Computed values

Within optB88-vdW, rhombohedral Ba₂BiTaO₆ is found to have an atomic volume of 16.2 A^3/atom.
AgGaSnSe₄ in I-4, No. 82 was studied in DFT (r2SCAN), where its atomic volume equals 27.5 A^3/atom.
Within DFT (r2SCAN), MgAu₂SnTe₄ in I-4, No. 82 is found to have an atomic volume of 32.8 A^3/atom.
Within DFT (LDA), TaWVC₃ in R3, No. 146 is found to have an atomic volume of 10.1 A^3/atom.
CaMnRhP2 in I-4m2 (+1% uniaxial strain along [100]) was studied in DFT (r2SCAN), where its atomic volume equals 15.5 A^3/atom.
Li2NbSbO6 in R-3 was studied in hybrid DFT (HSE06), where its atomic volume equals 10.4 A^3/atom.
Al₄NP₃ in Amm2, No. 38 was studied in DFT (r2SCAN), where its atomic volume equals 17.6 A^3/atom.
Within DFT (LDA), InGaSSe in P3m1, No. 156 ((0001) biaxial strain, ε = +1.5%) is found to have an atomic volume of 24.3 A^3/atom.
BaAu₂AgZn₂ in P-3m1, No. 164 was studied in MACE-MPA-0 (machine-learned potential), where its atomic volume equals 22.9 A^3/atom.
CdPbSe2 in P4/mmm was studied in hybrid DFT (HSE06), where its atomic volume equals 26.3 A^3/atom.
Within DFT (r2SCAN), HfThCl₈ in I-4m2, No. 119 ((110) biaxial strain, ε = +0.5%) is found to have an atomic volume of 25.4 A^3/atom.
BaCuAs2 in Cmcm (-0.5% biaxial strain in the (001) plane) was studied in PET-MAD-S 1.6 (machine-learned potential), where its atomic volume equals 22.5 A^3/atom.